According to DFT-r2SCAN, SnSr2H8 [C2/m] has a V/N of 14.7 Å^3/atom.